Calculated properties

r2SCAN gives an O atom (bonded to 1 In and 3 Zn; 3.48 Å from the defect) at an O vacancy (charge 0; the missing O was bonded to 4 Zn; nearest metals Zn at 1.5 Å, Zn at 1.8 Å, Zn at 1.9 Å, Zn at 3.2 Å and Zn at 3.3 Å) in amorphous In-Ga-Zn oxide (In:Ga:Zn = 1:1:4) (remark: not checked against measurements; a learned potential made the glass; with the core hole its sign may differ) an initial-state O 1s binding energy relative to the average for oxygen in the defect-free film of -0.40 eV and a change in the atom's initial-state O 1s binding energy on introducing the defect of -0.18 eV.
LC-ωPBE-D3(BJ)/SMD//B3LYP-D4 predicts that silicon–carbon bond cleavage by HF under aqueous conditions for SiC or SiCO modeled as the cluster Si(OH)$_{3}$-CH$_{2}$SiH$_{3}$ (2 more waters included explicitly, 1 mol dm⁻³ etchant, proceeds dissociatively) (remark: this method missed its lab check) has a ΔG of the reactant complex vs. separated reactants (25 °C) of 24.4 kJ mol⁻¹, a Gibbs energy of the first transition state relative to the separated reactants (Si-C breaks and 2 H transfers, 25 °C) of 160.7 kJ/mol, a G(intermediate) − G(separated reactants) at 25 °C (bond cleaved, no new bond in its place) of 129.5 kJ mol⁻¹, a ΔG(isolated reactants → TS2) at 25 °C (Si-F formation and 2 H transfers in TS2) of 153.6 kJ mol⁻¹ and a relative free energy of the product complex (PC) at 25 °C, with the sum of the isolated reactants set to zero of -74.9 kJ mol⁻¹.
ωB97M-V//ωB97X-D3(BJ) predicts that the gas-phase dissociative ionization e⁻ + IrCp(C4H6) → Ir(C4H6)⁺ + Cp + 2 e⁻ (ligand: butadiene) (remark: not checked against measurements) has a thermodynamic energy threshold E$_{thr}$ at 0 K of 11.74 eV.
LDA predicts that B1-phase AlN with Lu occupying 8.33% of cation sites (fully relaxed Al$_{44}$Lu$_{4}$N$_{48}$ supercell, one special quasi-random structure) (remark: not checked against measurements) has a cell parameter a of 4.087 angstrom.